{"formula": "fluorinated wurtzite ZnO(10-10) with 11.9 F per nm²", "case": "surface Zn atom (bonded to 2 O and 2 F, and to Cl of the adsorbate; 2.6 Å below the adsorbate-free surface's top heavy atom) beside intact adsorbed MoO2Cl2, coverage 0.75 per nm²", "xc": "r²SCAN ΔSCF on r²SCAN+rVV10 geometries", "remark": "its lab check passed, but had no case like this; the surface is metastable, as it has a lower form; partly dissociated, with a bond stretched by over 18%; its calibration, in a metal, may not carry over; at best metastable, as a reacted form is lower; a bond of the surface opens", "Zn 2p3/2 binding energy (referenced to the vacuum level of the adsorbate-free surface, calibrated to one measured line) [eV]": 1028.49}